Simulation summary

orthorhombic GaAl4As4Sb [Imm2] by DFT-r2SCAN => density 4.129 g/cm^3, ⟨dNN⟩ 2.487 angstrom, lattice parameter along the a axis 4.087 angstrom, unit cell dimension b 4.088 angstrom, c-axis lattice parameter 28.85 angstrom, ⟨dNN⟩ (Ga site, 4-fold coordination) 2.477 angstrom
tetragonal CuAgAl2Te4 [I-4] by DFT-r2SCAN => density 5.270 g/cm^3, ⟨dNN⟩ 2.631 angstrom, lattice parameter along the a axis 6.187 angstrom, c-axis lattice parameter 12.12 angstrom, mean nearest-neighbour (NN) distance of silver for a coordination number of 4 2.767 angstrom, mean nearest-neighbour (NN) distance of copper for a coordination number of 4 2.601 angstrom